compound & case & theory & remark & result \\
\hline
amorphous 1:3:6 indium-gallium-zinc oxide & O atom (bonded to 2 Ga and 1 Zn; 3.71 Å from the defect) at interstitial H (charge +1; as a hydroxyl; nearest metals Ga at 2.4 Å, Zn at 2.6 Å, Zn at 2.6 Å, Ga at 2.8 Å and Zn at 3.1 Å) & r²SCAN & such values missed their lab check; a learned potential made the glass & nuclear quadrupole coupling constant C_Q of ¹⁷O 4.39 MHz; asymmetry η$_{Q}$ of the quadrupole coupling tensor 0.75 \\
amorphous Ga-Zn oxide (Ga:Zn = 5:1) & O atom (bonded to 2 Ga and 1 Zn; 3.18 Å from the defect) at an O vacancy (charge 0; the missing O was bonded to 2 Ga and 1 Zn; nearest metals Zn at 1.6 Å, Ga at 1.7 Å, Ga at 1.7 Å, Ga at 3.2 Å and Ga at 3.7 Å) & HSE06 on r²SCAN geometries & such values missed their lab check; a learned potential made the glass & nuclear quadrupole coupling constant C_Q of ¹⁷O 6.04 MHz \\
amorphous indium zinc oxide with an atomic In:Zn ratio of 1:5 & O atom (of a hydroxyl; neighbours Zn at 1.95 Å (which has 4 O), Zn at 2.07 Å (4 O), Zn at 2.17 Å (4 O); H at 1.011 Å; 1.01 Å from the defect) at interstitial H (charge +1; as a hydroxyl; nearest metals Zn at 2.3 Å, Zn at 2.4 Å, Zn at 2.8 Å, Zn at 2.8 Å and Zn at 2.8 Å) & r²SCAN & such values missed their lab check; a learned potential made the glass & nuclear quadrupole coupling constant C_Q of ¹⁷O -3.97 MHz; asymmetry η$_{Q}$ of the quadrupole coupling tensor 0.58 \\
amorphous Ga$_{2}$O$_{3}$ (a-Ga$_{2}$O$_{3}$) & O atom (bonded to 3 Ga; 2.69 Å from the defect) at an O vacancy holding one H (charge +1; as H on metal; the missing O was bonded to 3 Ga; nearest metals Ga at 1.7 Å, Ga at 1.9 Å, Ga at 2.3 Å, Ga at 3.0 Å and Ga at 3.7 Å) & r²SCAN & such values missed their lab check; a learned potential made the glass & nuclear quadrupole coupling constant C_Q of ¹⁷O 5.88 MHz; asymmetry η$_{Q}$ of the quadrupole coupling tensor 0.23 \\
amorphous 5:1:3 indium-gallium-zinc oxide & O atom (of a hydroxyl; neighbours Zn at 2.02 Å (which has 5 O), In at 2.17 Å (5 O), In at 2.54 Å (6 O); H at 1.007 Å; 1.01 Å from the defect) at interstitial H (charge -1; as a hydroxyl; nearest metals Zn at 2.3 Å, In at 2.6 Å, Ga at 2.8 Å, In at 2.9 Å and Zn at 3.0 Å) & HSE06 on r²SCAN geometries & such values missed their lab check; a learned potential made the glass; it may ionize in a larger cell; metals trap two of the electrons, and in HSE06 such forms are almost never as stable as charge +1 & nuclear quadrupole coupling constant C_Q of ¹⁷O -3.79 MHz; asymmetry η$_{Q}$ of the quadrupole coupling tensor 0.46 \\
amorphous 1:4:1 indium-gallium-zinc oxide & O atom (bonded to 1 In, 2 Ga and 1 Zn; 3.20 Å from the defect) at interstitial H (charge -1; as a hydroxyl; nearest metals Ga at 2.5 Å, Ga at 2.6 Å, In at 2.8 Å, Ga at 2.8 Å and Ga at 3.6 Å) & r²SCAN & such values missed their lab check; a learned potential made the glass; metals trap two of the electrons, and in HSE06 such forms are almost never as stable as charge +1 & nuclear quadrupole coupling constant C_Q of ¹⁷O -2.01 MHz; asymmetry η$_{Q}$ of the quadrupole coupling tensor 0.84 \\
amorphous 5:1:6 indium-gallium-zinc oxide & O atom (bonded to 1 In, 1 Ga and 2 Zn; 2.72 Å from the defect) at an O vacancy (charge 0; the missing O was bonded to 1 In, 1 Ga and 2 Zn; nearest metals Ga at 1.4 Å, Zn at 1.6 Å, Zn at 1.7 Å, In at 2.7 Å and Zn at 3.3 Å) & HSE06 on r²SCAN geometries & such values missed their lab check; a learned potential made the glass; the sign means little, as η is near 1 & nuclear quadrupole coupling constant C_Q of ¹⁷O 2.44 MHz \\
amorphous indium zinc oxide with an atomic In:Zn ratio of 5:1 & O atom (bonded to 1 In and 2 Zn; 3.14 Å from the defect) at an O vacancy with one H 3.4 Å away (charge -1; as H on metal; the missing O was bonded to 3 In and 1 Zn; the metals nearest to the vacant site are In at 1.7 Å, In at 2.0 Å, In at 2.4 Å, In at 2.5 Å and Zn at 3.7 Å) & r²SCAN & such values missed their lab check; a learned potential made the glass; the structure isn't a minimum in HSE06; it may ionize in a larger cell; metals trap two of the electrons, and in HSE06 such forms are almost never as stable as charge +1 & nuclear quadrupole coupling constant C_Q of ¹⁷O 3.91 MHz; asymmetry η$_{Q}$ of the quadrupole coupling tensor 0.35 \\